At the DFT-PBEsol level, Ti2CdN [Cmcm] shows a V/N of 13.8 Å3/atom.

According to DFT-HSE06, ordered Cs$_{0.5}$Rb$_{0.5}$SrBi [No. 99] has a V/N of 49.6 Å3/atom.